Simulation summary

Task: estimate the MS-PBEl result for BaPbSr in F4̄3m, no. 216.
Answer: volume per atom 48.7 Å3/atom

Task: estimate the HSE06+BSE result for zinc-blende FLi in F4̄3m, no. 216.
Answer: lowest direct exciton binding energy 2.223 eV, first bright exciton energy E_X 7.803 eV and index of refraction n at a wavelength of 589 nm accounting for electron-hole attraction 1.423
In the lab, FLi (Fm-3m) shows a refractive index of 1.36 (at 3500 nm). In the lab, FLi (phase not stated) shows an exciton binding energy of 1.6 eV (fundamental F 2p valence exciton).

Q: What does r²SCAN+rVV10 give for HfS₂Se₄W₂ in P3m1, no. 156?
A: The formation energy is -0.78 eV atom⁻¹.

Task: estimate the DFT (LDA) result for PbSnS2 in P21/m.
Answer: volume per atom 23.4 Å3/atom

Q: What does hybrid DFT (HSE06) give for GeO₄Sn in I4₁md, no. 109?
A: The calculated E_g is 3.08 eV.

Task: estimate the DFT (r2SCAN) result for La2AuZn in Pm.
Answer: mass per unit volume 8.139 g cm⁻³, mean nearest-neighbour distance 3.060 angstrom, lattice parameter a 4.022 angstrom, cell length b 4.732 angstrom, unit-cell edge length c 6.102 angstrom and angle β between the conventional lattice vectors a and c 108.4 degrees

Task: estimate the DFT (r2SCAN) result for CaF₆Sn in P312, no. 149 (at 4 GPa).
Answer: static relative permittivity 6.1

Q: What does optPBE-vdW give for Cu8Ga in I4/mmm?
A: The formation energy is -0.03 eV atom⁻¹.

Task: estimate the SevenNet-0 (machine-learned potential) result for F₆NaRh in R3̄, no. 148 (-2.4% biaxial strain in the (0001) plane) (remark: doubtful: it relaxed to a cell whose proportions differ from the given one's by over 8%).
Answer: strain energy per atom 0.529 meV/atom and half-trace of the in-plane stress tensor (compression negative) -0.227 GPa

Q: What does DFT-PBEsol give for layered LiNbO₂ (+2% uniaxial strain along [11-20])?
A: The calculated smallest valence-to-conduction band gap at the same k-point is 1.447 eV.

Task: estimate the r²SCAN+SOC result for Mo₂Ti in Cmmm, no. 65 (on the lattice of TiNb2).
Answer: electronic density of states near the Fermi level (within about 0.2 eV) 1.257 states/eV per atom

Task: estimate the PBEsol+DMFT result for C₂Fe₂La in I4/mmm, no. 139 (+3% biaxial strain in the (001) plane).
Answer: largest persistent d-electron local moment in the paramagnet 0.124 μ_B, largest instantaneous d-electron local moment 1.716 μ_B and quasiparticle mass enhancement 1/Z 1.216

Q: What does DFT (r2SCAN) give for CaHfN₂ in I4̄2d, no. 122?
A: The mass per unit volume is 6.238 g cm⁻³, the mean nearest-neighbour distance is 2.143 angstrom, the lattice parameter a is 5.428 angstrom, the unit-cell edge length c is 8.911 angstrom and the mean distance d_avg of the 4 nearest atoms from the Ca site is 2.406 angstrom.

Task: estimate the PBEsol+SOC result for Al₄C₂MnRe₃Y₂ in Fmmm, no. 69.
Answer: magnetic moment 0.11 μ_B/atom

Task: estimate the HSE12s+SOC result for MoNbTi₂ in Fm3̄m, no. 225.
Answer: calculated E_g 0.00 eV

Task: estimate the DFT-PBEsol result for CN₃TaZr₃ in P4mm, no. 99 (remark: without LO-TO splitting).
Answer: maximum zone-center phonon frequency (no LO-TO splitting) 601 1/cm